First-principles data

| Formula | Symmetry | Method | Result |
|---|---|---|---|
| CuSnF6 | C2/c | r2SCAN meta-GGA | abs(m_spin) on Cu (SOC) 0.80 μ_B; total spin mag. moment incl. SO coupling 1.00 μB per formula unit |
| trigonal Ba₃CeNp₂O₉ | P-3m1 | r2SCAN+U | abs(m_spin) on Np (SOC) 2.43 μ_B |
| monoclinic Tl₃Co₂Cl₈ | C2/m | r2SCAN+U+rVV10 | abs(m_spin) on Co (SOC) 2.65 μ_B |
| cubic LiGdHgPb | F-43m | r2SCAN meta-GGA | abs(m_spin) on Gd (SOC) 7.12 μ_B |